formula	symmetry	theory	result
Ti4MnSb2	I4/mcm	r2SCAN	electric field gradient (EFG) Vzz at titanium nuclei 1.65 ×10²¹ V/m²; quadrupole asymmetry parameter for titanium 0.02; magnitude of CQ(Ti) 9.87 MHz; highest Ti NQR frequency 2.11 MHz; electric field gradient (EFG) Vzz at manganese nuclei -1.50 ×10²¹ V/m²; quadrupole asymmetry parameter for manganese 0.00
Ga2Ba6O	P2_1/c, no. 14	r2SCAN	electric field gradient (EFG) Vzz at gallium nuclei 2.77 ×10²¹ V/m²; quadrupole asymmetry parameter for gallium 0.52; magnitude of CQ(Ga) 11.5 MHz; highest Ga NQR frequency 5.98 MHz; electric field gradient (EFG) Vzz at oxygen nuclei -0.39 ×10²¹ V/m²; quadrupole asymmetry parameter for oxygen 0.48
RhNiVNb	Pmmm, no. 47	r2SCAN	electric field gradient (EFG) Vzz at rhodium nuclei 1.57 ×10²¹ V/m²; quadrupole asymmetry parameter for rhodium 0.67
NbFe3Sr3Si2O14	P321, no. 150	r²SCAN+U	electric field gradient (EFG) Vzz at strontium nuclei -2.35 ×10²¹ V/m²; quadrupole asymmetry parameter for strontium 0.71; magnitude of CQ(Sr) 17.3 MHz; highest Sr NQR frequency 2.76 MHz; electric field gradient (EFG) Vzz at iron nuclei -6.03 ×10²¹ V/m²; quadrupole asymmetry parameter for iron 0.03